First-principles data

CaB<sub>2</sub>O<sub>4</sub>-I / r2SCAN+rVV10 / crystallographic density D<sub>x</sub>: 2.76 g/cm^3 / energy relative to competing phases: 26 meV/atom / cohesive energy per atom: 6.69 eV per atom [lab value: density 2.7 g/cm³ (orthorhombic)]
Sn<sub>2</sub>Sb (R-3m, no. 166) / r2SCAN meta-GGA / crystallographic density D<sub>x</sub>: 5.77 g/cm^3 / energy relative to competing phases: 31 meV/atom / cohesive energy per atom: 3.00 eV per atom / DOS at E<sub>F</sub>: 0.09 per eV per atom